Calculated properties

Q: What does r²SCAN+rVV10 with HSE06 band edges give for a cubic SrF<sub>2</sub> (111)/cubic BeS (111)B stack?
A: The valence band offset E<sub>v</sub>(film) − E<sub>v</sub>(substrate) is -4.24 eV and the conduction band offset E<sub>c</sub>(film) − E<sub>c</sub>(substrate) is 0.755 eV.